ordered Ge₀.₂₅Sn₀.₅Si₀.₂₅O₂ (P2/m) / SevenNet-l3i5+D3(BJ) (machine-learned potential) / GH 112.0 GPa / VRH Young's modulus 286.5 GPa / maximum zone-centre vibrational frequency of the computational cell 816.6 cm⁻¹ / ΔE_mix vs. P2/m GeSi₃O₈ and P2/m GeSn₃O₈ 67.56 meV atom⁻¹
Mg3SeO6 (R-3) / DFT-PBEsol / GH 82.41 GPa / VRH Young's modulus 206.4 GPa / stiffness matrix element C11 258.5 GPa / stiffness matrix element C12 80.60 GPa / stiffness matrix element C13 85.48 GPa / stiffness matrix element C33 229.5 GPa
ordered In₀.₄Ga₀.₂Al₀.₄P (R3m) / PET-MAD-S 1.6 (machine-learned potential) / GH 38.95 GPa / VRH Young's modulus 99.16 GPa / stiffness matrix element C11 131.0 GPa / stiffness matrix element C12 46.40 GPa / stiffness matrix element C13 38.31 GPa / stiffness matrix element C33 146.8 GPa
VSnH (P6̄m2) / MACE-MPA-0 (machine-learned potential) (remark: doubtful: it relaxed to a cell whose proportions differ from the given one's by over 8%) / GH 53.57 GPa / VRH Young's modulus 137.8 GPa / stiffness matrix element C11 178.9 GPa / stiffness matrix element C12 82.03 GPa / stiffness matrix element C13 64.51 GPa / stiffness matrix element C33 188.7 GPa